Simulation summary

With AM05, we obtain for the lanthanum iron aluminum oxide La3FeAl2O9 (Cmmm) (-1.6% uniaxial strain along [010]) a magnetization M of 0.3 μ_B/atom. With SevenNet-l3i5 (machine-learned potential), we obtain for intermetallic La6SnPb2 (Amm2) (remark: doubtful) a Voigt–Reuss–Hill shear modulus of 9.98 GPa, a Young's modulus (Voigt–Reuss–Hill average) of 27.71 GPa, an isotropic Poisson ratio (VRH) of 0.388, a polycrystalline longitudinal sound velocity of 2.733 km s⁻¹, a shear sound speed (polycrystalline) of 1.169 km s⁻¹ and a Debye temperature (elastic) of 120.8 K. Calculations on Cd5S2Se3 (I4/mmm) with PET-MAD-S 1.6 (machine-learned potential) yield a volume of 22 Å3/atom. Calculations on intermetallic TiZnBi (I4/mmm) with r2SCAN-L yield a formation energy per atom of -0.2 eV/atom. With DFT (r2SCAN), we obtain for intermetallic MnPtFe6 (P-6m2) a volume of 13 Å3/atom. Calculations on MnIrCoSn (F-43m) with PET-OMat-S (machine-learned potential) yield a K0 of 177 GPa. With mTASK, we obtain for CdI2-type nickel dioxide (-1.5% uniaxial strain along [0001]) a hole eff. mass (directional harmonic avg.) of 3.064 m_e. With QSGW, we obtain for Cs2LiNF6 (Fm-3m) a computed smallest valence-to-conduction band gap at the same k-point of 6.388 eV.